According to PBE, chromium tetraboride (CrB4) (space group No. 71) has a density of states N(E) averaged over approximately E_F ± 0.2 eV of 0.102 states/eV per atom.
According to r2SCAN, the (11-20) surface of Tl2VCS (space group P-6m2) (6.9 Å film) (remark: doubtful) has a density of states N(E) averaged over approximately E_F ± 0.2 eV of 0.252 states/eV per atom and a spin polarisation near the Fermi level of 84.66 %.
At the PBEsol level, the (010) surface of ZrTiSi4 (space group No. 59) (3.6-Å-thick slab) (remark: doubtful) shows a density of states N(E) averaged over approximately E_F ± 0.2 eV of 0.432 states/eV per atom.
According to RPBE, the (001) surface of beta-lanthanum (10.3-Å-thick slab) has a density of states N(E) averaged over approximately E_F ± 0.2 eV of 1.699 states/eV per atom.
According to PBEsol, the (11-20) surface of TiNbCN (space group No. 156) (7.4-Å-thick slab) has a density of states N(E) averaged over approximately E_F ± 0.2 eV of 0.615 states/eV per atom.
At the LDA level, the (001) surface of Ti2MoSi6 (space group No. 21) (19.6-Å-thick slab) shows a density of states N(E) averaged over approximately E_F ± 0.2 eV of 0.496 states/eV per atom.
At the PBE level, the (100) surface of WCoSi (space group No. 62) (6.0-Å-thick slab) shows a density of states N(E) averaged over approximately E_F ± 0.2 eV of 0.709 states/eV per atom.
According to PBE, the (010) surface of CrZn2Te3 (space group Imm2) (6.6 Å film) has a density of states N(E) averaged over approximately E_F ± 0.2 eV of 0.650 states/eV per atom, a spin polarisation near the Fermi level of 100 % and a largest atomic spin magnetic moment of 3.580 μB.
At the r2SCAN level, the (110) surface of β-LiPb (17.6-Å-thick slab) (remark: doubtful) shows a density of states N(E) averaged over approximately E_F ± 0.2 eV of 0.288 states/eV per atom.
According to PBE, Y3Ag2 (space group No. 127) has a density of states N(E) averaged over approximately E_F ± 0.2 eV of 1.447 states/eV per atom.
At the PBE level, the (110) surface of ScTaGaAl (space group No. 25) (9.4-Å-thick slab) shows a density of states N(E) averaged over approximately E_F ± 0.2 eV of 0.770 states/eV per atom.
At the optB88-vdW level, the (001) surface of rocksalt zirconium nitride (space group No. 225) (4.6-Å-thick slab) shows a density of states N(E) averaged over approximately E_F ± 0.2 eV of 0.482 states/eV per atom.
According to PBEsol, the (100) surface of Co2NiSi6 (space group No. 139) (5.6-Å-thick slab) has a density of states N(E) averaged over approximately E_F ± 0.2 eV of 0.433 states/eV per atom.
At the PBE level, a freestanding sheet of 1T-platinum diselenide (space group No. 164) (5L) shows a density of states N(E) averaged over approximately E_F ± 0.2 eV of 0.200 states/eV per atom.
At the PBE level, the (10-10) surface of AlCu (space group R-3m) (4.8 Å film) shows a density of states N(E) averaged over approximately E_F ± 0.2 eV of 0.386 states/eV per atom.
At the RPBE level, the (111) surface of antifluorite diiridium phosphide (6.5-Å-thick slab) shows a density of states N(E) averaged over approximately E_F ± 0.2 eV of 0.545 states/eV per atom.